Simulation summary

| Compound | Space group | Case | Theory | Result |
|---|---|---|---|---|
| TaIr3Al2 | #123 | - | PBEsol | density of electronic states g(E) within roughly 0.4 eV on either side of the Fermi level 0.299 states/eV per atom |
| BaMgSeSO8 | #146 | - | PBEsol | bulk elastic modulus 53 GPa |
| Y8PtGe3Te4 | #166 | La atom occupying an Y lattice site (La_Y) (next to 3 Ge and 3 Te), 1 of 16 replaced | r2SCAN | density of electronic states g(E) within roughly 0.4 eV on either side of the Fermi level 0.415 states/eV per atom |
| K5PtAgO2 | #123 | - | PBEsol | density of electronic states g(E) within roughly 0.4 eV on either side of the Fermi level 0.733 states/eV per atom |